Computed values

formula	space group	case	functional	remark	result
Lu2O3	R-3c	temperature: 300, mass of: Lu, mass: 45.0	Boltzmann equation in r2SCAN, with Lu's mass set to 45	-	wave-like tunneling fraction of the lattice thermal conductivity at 300 K from the Boltzmann transport equation in r2SCAN with the mass of one element altered 3.00 %; four-phonon contribution to the total scattering rate of heat-carrying phonons at 300 K with one element's mass modified (BTE, r2SCAN) 3.0 %; phonon mean free path at 50% cumulative lattice thermal conductivity at 300 K (BTE, r2SCAN, one element's mass changed) 63.6 nm; κ_L along a at 300 K (BTE, r2SCAN, one element's mass modified) 17.47 W/m·K; phonon thermal conductivity along the b axis at T = 300 K from r²SCAN Boltzmann transport calculations with the mass of one atomic species modified 17.47 W/m·K; κ_L along c at 300 K (r2SCAN BTE, mass of one atomic species changed) 15.99 W/m·K
HgCdAsI	Pna2_1	-	hybrid DFT (HSE06)	-	theoretical smallest valence-to-conduction band separation at the same k-point 2.36 eV
ScWO4	C2/m	-	DFT (r2SCAN)	-	density 7.04 g/cm3; energy above the convex hull of competing phases 26 meV atom⁻¹; crystal binding energy relative to isolated atoms 6.80 eV per atom
Ta2H3(01-18) surface	R-3c	-	DFT (r2SCAN)	-	surface energy γ 0.84 J m-2
KBa2HfTe5	Cmcm	-	r2SCAN+rVV10	-	width of the transparency window above the lowest plasmon 0.00 eV; spectral bandwidth of optical hyperbolicity 1.37 eV; CIELAB chroma C*_ab 9; lightness in CIE L*a*b* colour space 61; a* (+ red, − green) -8; b* component in CIE L*a*b* color space -3
ordered Cs0.5K0.5InSb4(001) surface	P2	-	r2SCAN+rVV10	may be polar	surface energy γ 0.43 J m-2
4H-GaP	P6_3mc	-	TASK	-	excess of the minimum direct energy gap over E_g (DFT, TASK functional) 0.10 eV
Li2Th2Si3	Cmcm	-	DFT (r2SCAN)	-	TDDFT reflectance at 58.4 nm 2.3 %; TDDFT reflectance at 30.4 nm 0.65 %; attenuation length at a wavelength of 58.4 nm from time-dependent DFT 21.3 nm; attenuation length at a wavelength of 30.4 nm from time-dependent DFT 43.2 nm
RbBaTiTaO6	P6_3/mmc	-	TASK	-	excess of the minimum direct energy gap over E_g (DFT, TASK functional) 0.00 eV
SrPbLa2Ni2Ru2O12	R3	-	DFT (r2SCAN)	-	density 7.43 g/cm3; energy above the convex hull of competing phases 8 meV atom⁻¹; crystal binding energy relative to isolated atoms 5.51 eV per atom
MgAl2SiN4	Cmc2_1	-	DD-r2SCANH	-	theoretical bandgap 6.27 eV
Hg3FeS4	Pmm2	-	DFT (r2SCAN)	-	net spin moment 0.00 Bohr magnetons per atom